PdAl₇W₁₂O₄₈ [P1] / r²SCAN / elastic shear modulus: 37 GPa / modulus of elasticity in tension: 82 GPa
La₄Sb₃S [P2/c] / r²SCAN / elastic shear modulus: 35 GPa / modulus of elasticity in tension: 87 GPa
leiteite (zinc metaarsenite) / r²SCAN+rVV10 / elastic shear modulus: 22 GPa / modulus of elasticity in tension: 56 GPa
Pr₂W₃O₁₂ [C2/c] / r²SCAN / elastic shear modulus: 34 GPa / modulus of elasticity in tension: 87 GPa
Ni2GeSi [P21/m] / r²SCAN / elastic shear modulus: 79 GPa / modulus of elasticity in tension: 204 GPa
Rb₃Hg₂Cl₂F₅ [I4/mmm] / r²SCAN / elastic shear modulus: 12 GPa / modulus of elasticity in tension: 33 GPa
CaAg₄MgS₄ [P3̄m1] / r²SCAN / elastic shear modulus: 24 GPa / modulus of elasticity in tension: 66 GPa
Sr₃Al₃N₅ [P1̄] / r²SCAN+rVV10 / elastic shear modulus: 58 GPa / modulus of elasticity in tension: 149 GPa
Ti2Ta2C3 [R-3m] / r²SCAN / elastic shear modulus: 184 GPa / modulus of elasticity in tension: 446 GPa
InSe₂ [C2/m] / r²SCAN+rVV10 / elastic shear modulus: 15 GPa / modulus of elasticity in tension: 39 GPa
Nb₄MoC₄ [I4/m] / r²SCAN / elastic shear modulus: 179 GPa / modulus of elasticity in tension: 438 GPa
CdGa2SiN4 [I-42m] / r²SCAN / elastic shear modulus: 102 GPa / modulus of elasticity in tension: 261 GPa
Ba(ClO₃)₂·H₂O [C2/c] / r²SCAN+rVV10 / elastic shear modulus: 17 GPa / modulus of elasticity in tension: 44 GPa
rock-salt NdSe [Fm-3m] / r²SCAN+rVV10 / elastic shear modulus: 34 GPa / modulus of elasticity in tension: 90 GPa
SnSb₂Te₃ [P3m1] / r²SCAN / elastic shear modulus: 18 GPa / modulus of elasticity in tension: 45 GPa
Er₂Ni₃In₅ [Cmc2₁] / r²SCAN / elastic shear modulus: 31 GPa / modulus of elasticity in tension: 85 GPa